DFT results

| Crystal | Space group | System | Method | Result |
|---|---|---|---|---|
| ilmenite-type ZnTiO3 | R-3 | - | LDA | hole conductivity effective mass (directional harmonic mean) 1.404 m_0 |
| MgCaCl$_{4}$ | P2/m, monoclinic | - | GLLB-SC | hole conductivity effective mass (directional harmonic mean) 1.480 m_0 |
| HfZrI$_{8}$ | P2, monoclinic | - | LDA | hole conductivity effective mass (directional harmonic mean) 0.500 m_0 |
| CaF$_{2}$ | Fm$\bar{3}$m, cubic | (111) biaxial strain, ε$_{∥}$ = +1%, ε$_{⊥}$ = 0 | r²SCAN | hole conductivity effective mass (directional harmonic mean) 2.022 m_0; energy relative to the unstrained structure 1.636 meV atom⁻¹; ⟨σ$_{∥}$⟩ (tension positive) 1.918 GPa |